Calculated properties

compound & system & method & result \\
\hline
single Ne atom on a freestanding 1H-MoTe2 monolayer with one Te vacancy in the top surface & in its physisorption well on the upper side & HSE06-D3(BJ) on r2SCAN+rVV10 geometries & computed gap between the filled and empty levels at Γ (in a periodic sheet of 62 atoms) 1.37 eV \\
one He atom on free-standing monolayer h-BN with a 16-atom hole (four rings, fused as in pyrene) whose 10 rim atoms each carry one H & the relaxed defect's two sides differ, and one is called the upper, in its physisorption well on the upper side & HSE06-D3(BJ) on r2SCAN+rVV10 geometries & computed gap between the filled and empty levels at Γ (in a periodic sheet of 122 atoms) 5.79 eV \\